Calculated properties

* GaN, nearest-neighbor B_Ga–As_N pair, charge +1, Cs symmetry, local vibrational mode: the 7th highest of 7, in a phonon gap: r2SCAN (remark: its lab check passed, but had no case like this) change in harmonic wavenumber when the defect's boron-11 atom is replaced by boron-10 3.8 1/cm, harmonic ¹⁴N → ¹⁵N isotope shift for an N atom 1.58 Å from the defect B atom -3.7 1/cm